Simulation summary

According to rev-vdW-DF2, the (10-11) surface of LaGa2Si2 (space group P-3m1) (13.0 Å film) has a density of states within about 0.2 eV of the Fermi level of 0.354 states/eV per atom.
At the HSE level, BaSnO3 (space group R-3) shows a lattice constant a of 5.677 Å, a lattice constant c of 17.32 Å, a density of 6.267 g/cm³, a mean distance to the nearest neighbour of 2.168 Å and a shortest distance between two atoms of 2.075 Å. In the lab, BaSnO3 (Pm-3m) shows a density of 7.24 g/cm³.